First-principles data

HSE06 with spin-orbit coupling predicts that ordered Sn0.5Ge0.5Te (space group R3m) has a difference between the minimum direct gap and the fundamental gap (HSE06+SOC) of 0.24 eV, a HSE06 VBM valley splitting of 0.000 meV and a proportion of Rashba-type spin texture at the CB edge calculated with HSE06 of 93 %.